r2SCAN+rVV10 run on pristine Co(0001), bis(ethylcyclopentadienyl)ruthenium adsorbed on a full inhibitor layer of 3-hexyne (bound by hexyne → C6H9* + ½ H2; 3.4 per nm²), 1.47 nm² cell finished: minimum molecule–inhibitor H–H distance = 2.15 Å, height of the precursor's Ru relative to the undisturbed layer's topmost non-H atom = 2.4 Å, sum of the Bader net atomic charges over the adsorbed molecule = 0.01 e